First-principles data

When eta2-CuAl (space group C2/m) (averaged over orientations, single crystal with fully diffuse surfaces) is calculated with RPBE + a Boltzmann size-effect model (remark: not checked against measurements; its bulk resistivity comes from a calculation that missed its lab check), the film resistivity ρ at t = 5 nm, T = 295 K is 17.0 micro-ohm cm, the film resistivity ρ at t = 10 nm, T = 295 K is 11.6 micro-ohm cm, the film resistivity ρ at t = 20 nm, T = 295 K is 8.67 micro-ohm cm and the film resistivity ρ at t = 50 nm, T = 295 K is 6.74 micro-ohm cm.